DFT results

* V-Rh compound VRh (No. 10), -1% (001) biaxial strain: r2SCAN+SOC density of states N(E) averaged over approximately E$_{F}$ ± 0.2 eV 0.678 states/eV per atom, energy relative to the unstrained structure 3.937 meV/atom, average of the two in-plane principal stresses (tension taken as positive) -4.771 GPa
* Co-Rh compound Co$_{4}$Rh (No. 87): PBEsol (remark: without LO-TO splitting) maximum zone-center phonon frequency (no LO-TO splitting) 247 cm⁻¹
* La2TaNb3Ru4 (C222): PET-OMat-S (machine-learned potential) isotropic shear modulus μ (Hill approximation) 34.94 GPa, VRH-averaged elastic modulus E 95.97 GPa, ν$_{H}$ 0.374, longitudinal wave velocity of the polycrystalline aggregate 4.399 km s⁻¹, transverse sound velocity v$_{t}$ of the polycrystalline aggregate 1.976 km s⁻¹, Debye temperature (elastic) 239.8 K
* titanium tin carbide TiSn$_{3}$C$_{4}$ (No. 156): PBEsol (remark: without LO-TO splitting) maximum zone-center phonon frequency (no LO-TO splitting) 715 cm⁻¹
* molybdenum hydride Mo$_{2}$H (No. 141): LDA density of states N(E) averaged over approximately E$_{F}$ ± 0.4 eV 0.737 states/eV per atom
* Ba$_{3}$TiS$_{4}$O (No. 160): r2SCAN volume per atom 30 Å³/atom
* Rh-Pd-Pt compound Rh$_{8}$PdPt (No. 83): r2SCAN density of states N(E) averaged over approximately E$_{F}$ ± 0.2 eV 1.465 states/eV per atom
* hafnium molybdenum nitride HfMoN (No. 129): HSE06 (remark: without LO-TO splitting) maximum zone-center phonon frequency (no LO-TO splitting) 600 cm⁻¹
* ordered Mg$_{0.5}$Zn$_{1.5}$Pd (No. 191): PET-OMAD-S (machine-learned potential) (remark: without LO-TO splitting) maximum zone-center phonon frequency (no LO-TO splitting) 289 cm⁻¹
* magnesium indium oxide MgIn$_{5}$O$_{8}$ (No. 216): MACE-MPA-0 (machine-learned potential) enthalpy of formation -1.8 eV/atom
* calcium metagermanate perovskite (No. 62), -0.5% [001] uniaxial strain: r2SCAN+D3(BJ) lowest Γ-point phonon frequency excluding acoustic modes (imaginary reported as negative) 153.0 cm⁻¹, average high-frequency dielectric constant 4.040, static refractive index n(0) averaged over directions 2.010
* HfMo$_{2}$SiC$_{4}$ (No. 156): r2SCAN density of states N(E) averaged over approximately E$_{F}$ ± 0.2 eV 0.342 states/eV per atom
* SrCaSn4Se6 (C2/m): rMS-RPBEl hole eff. mass (directional harmonic avg.) 0.156 m0, CaSn$_{2}$Se$_{3}$–SrSn$_{2}$Se$_{3}$ mixing energy (Immm endmembers as reference) -1.844 meV/atom
* AlB$_{3}$P$_{2}$Sb$_{2}$ (No. 35): r2SCAN cell length a 7.172 angstrom, lattice parameter b 7.323 angstrom, c 5.192 angstrom, mass per unit volume 4.444 g/cm^3, mean NN distance 2.151 angstrom
* ordered Sc$_{0.75}$Ga$_{0.25}$N (No. 59), constrained to the Sc$_{3}$InN$_{4}$ lattice: r2SCAN theoretical lowest direct bandgap 0.900 eV
* MgAuP (P4/nmm): PET-MAD-S 1.6 (machine-learned potential) (remark: without LO-TO splitting) maximum zone-center phonon frequency (no LO-TO splitting) 364 cm⁻¹
* BaSiCl$_{6}$ (No. 225): r2SCAN highest phonon frequency at q = 0 for the cell used in the calculation 377.2 cm⁻¹
* NbZr2C (Cmcm), +3% biaxial strain in the (010) plane, other dimensions held: LDA theoretical bandgap 0.0 eV
* tantalum nickel silicide TaNi$_{2}$Si$_{2}$ (No. 139): LDA lowest Γ-point phonon frequency excluding acoustic modes (imaginary reported as negative) 137.6 cm⁻¹
* In$_{4}$Ga$_{2}$P$_{3}$As$_{3}$ (No. 156): LDA enthalpy of formation -0.2 eV/atom
* silicon carbide (SiC) (No. 136), -3% uniaxial deformation along [100], cell otherwise fixed: HSE06 theoretical bandgap 3.0 eV [expt.: unstrained SiC (6H, P63mc): band gap 3.02 eV (298 K)]
* 18R-zinc sulfide: DSH theoretical bandgap 4.0 eV [expt.: ZnS (phase not stated): band gap 3.68 eV (300 K, direct)]
* GaAl$_{5}$SbAs$_{5}$ (No. 156): GFN1-xTB (tight binding) (remark: without LO-TO splitting) maximum zone-center phonon frequency (no LO-TO splitting) 400 cm⁻¹
* Sc2InAlN4 (Cmmm): LDA lowest Γ-point phonon frequency excluding acoustic modes (imaginary reported as negative) 139.1 cm⁻¹